We ran LDA on MnNiGe [#194] and found that its magnetic moment is 0.79 μB per atom.

When Pu$_{2}$Rh$_{2}$In [#127] (uniaxially strained by +2.4% along [100]) is calculated with r²SCAN, the magnetic moment is 1.96 μB per atom.

We ran HISS on Ti$_{3}$Pd$_{2}$PtIn$_{3}$ [#189] and found that its magnetic moment is 0.39 μB per atom.

We ran r²SCAN on FeCo$_{5}$Al$_{4}$ [#123] and found that its magnetic moment is 0.56 μB per atom.